With DFT-PBEsol, we obtain for the O_S–N_S complex in 2H-MoS₂ (P6₃/mmc, no. 194) (2H polytype, at the measured lattice, charge -1, C3v symmetry) a ⟨d(N–Mo)⟩ over 3 Mo neighbors of the defect N of 2.015 Å and a ⟨d(O–Mo)⟩ over 3 Mo neighbors of the defect O of 2.076 Å.